Formula; Space group; Theory; Calculated smallest direct gap [eV]
orthorhombic IrAsS; Pca2₁, No. 29; HSE; 3.041